Simulation summary

Formula, Symmetry, System, Method, Remark, Result
one Si atom on free-standing graphene with a divacancy, -, -, RPBE-D3(0) on r2SCAN+rVV10 geometries, barely checked against measurements, "adsorption energy at the most favorable site (isolated-atom reference, positive if exothermic) 6.91 eV"
SiH2Br2 adsorbed on Si/Ti-terminated C54-TiSi2(131) (axes a < b < c), -, -, optB88-vdW//rev-vdW-DF2, "the same calculation in rev-vdW-DF2 missed its lab check on binding energies; an adsorbate has partly split; some starts fell apart, so it may be short-lived", adsorption free energy in the harmonic approximation at 200 °C and 10 Pa -0.73 eV; adsorption free energy in the harmonic approximation at 300 °C and 10 Pa -0.47 eV; adsorption free energy in the harmonic approximation at 400 °C and 10 Pa -0.22 eV
C, Fd-3m, "vacancy of C next to interstitial H, charge 0, spin 3/2, about C3v symmetry, nucleus: C with 4 C at 1.54 Å, 2.52 Å from the atom with the most spin, mean of 3 alike, the lower in isotropic coupling's size of 2 such", r2SCAN on HSE06 geometries, a state with opposed spins is lower; not HSE06's ground state, net spin within the atom's Voronoi cell 0.015 electrons
amorphous indium gallium zinc oxide with an atomic ratio of In:Ga:Zn = 2:2:1, -, "O atom (bonded to 2 In and 1 Zn; 3.38 Å from the defect) at interstitial H (charge -1; as H on metal; nearest metals Ga at 1.6 Å, In at 2.5 Å, Zn at 3.3 Å, Zn at 3.3 Å and In at 3.3 Å)", HSE06 on r2SCAN geometries, such values missed their lab check; a learned potential made the glass; usually not the lowest form at this charge, NQCC C_Q for ¹⁷O 4.98 MHz
transition state for diffusion of H into the stepped Ir(211) surface, -, "H overlayer of areal density 9.6 nm⁻² (7 atoms per cell), most weakly held atom between its optimal sites on the surface and no more than 2.15 Å beneath it, remainder left adsorbed", rev-vdW-DF2, -, lower frequency of the two H modes orthogonal to the reaction coordinate in a rigid host 1564 1/cm; frozen-host vibration frequency of the hydrogen atom for the harder of its two modes transverse to the path 1657 1/cm
OH-terminated amorphous SiO2 (4.1 OH nm⁻²), -, "Hf atom (in a molecule with no bond to the surface; bonded to 3 N and 5 C) of intact adsorbed HfCp(NMe2)3, at a coverage of 0.69/nm²", HSE06 ΔSCF on r2SCAN+rVV10 geometries, "not checked against measurements; one small patch, and a learned potential made the glass; the surface is metastable, as it has a lower form; at best metastable, as a reacted form is lower; less sure for a transition metal in a compound", Hf 4f7/2 BE shift vs. Hf bound to 3 N and 5 C in CpHf(NMe2)3 vapor 0.90 eV
CH2C(CH2)NCCH2* → CH2C(CH2)N* + CH2C* on Al-terminated θ-CuAl2(001), -, -, RPBE//rev-vdW-DF2, not checked against measurements; the surface itself rearranges, "reaction energy relative to isolated adsorbed species, without coadsorbate interactions -0.63 eV"
decomposition of surface-bound Ta(CH3O)4 to surface-bound Ta(CH3O)3 and CH3O on silicon-terminated TaSi2(10-12), -, -, harmonic transition-state theory on r2SCAN+rVV10//rev-vdW-DF2, the same calculation in rev-vdW-DF2 missed its lab check on barriers, log10 of the forward rate constant in s⁻¹ at 200 °C 3.7; log10 of the forward rate constant in s⁻¹ at 300 °C 5.0; log10 of the forward rate constant in s⁻¹ at 400 °C 5.9
SiH4 on clean amorphous Al2O3, -, "molecular adsorption, coverage 0.90 nm⁻²", r2SCAN+rVV10, "one small patch, and a learned potential made the glass; at best metastable, as a reacted form is lower in r2SCAN+rVV10", shortest bond from adsorbate H to surface Al 2.05 Å; largest Δr(Si–H) upon adsorption 0.028 Å
bare tungsten(110), -, "reaction Hf(NMe2)4 → C8H23HfN4* + H* (by C-H scission; Hf(NMe2)4 = tetrakis(dimethylamido)hafnium) at a full inhibitor layer of 1-hexyne (bound by BuCCH → C6H9* + ½ H2; 5.4 per nm²), less one molecule per cell,, lateral cell area: 1.48 nm²", r2SCAN+rVV10, "not checked against measurements; a product has no bond to the surface, and might desorb", "final-state energy with products adsorbed, relative to reactants at infinite separation 0.13 eV"
six-coordinated surface site of GaF3(01-12), -, "top Ga atom (originally bonded to 6 F) carrying 3 CH3 (the surface has 3 F fewer), lateral cell area of 2.01 nm²", r2SCAN+rVV10, a state may be metastable, Bader charge of the Ga atom 1.54 e; total Bader charge on the ligands -0.83 e; distance the Ga atom is displaced outwards 1.67 Å; shortest bond length between the Ga atom and the surface 1.93 Å; number of surface atoms still bonded to the Ga atom 1
adlayer of CN on the Si-terminated (10-12) surface of NbSi2, -, simulation cell of 1.53 nm² in the surface plane, r2SCAN+rVV10//rev-vdW-DF2, "not checked against measurements; the surface itself rearranges; may be far too high, as forms that rebuild the surface were set aside", "mean energy of formation per adspecies at a surface density of 12.4 nm⁻², relative to CH4(g), NH3(g) and H2(g) 2.74 eV"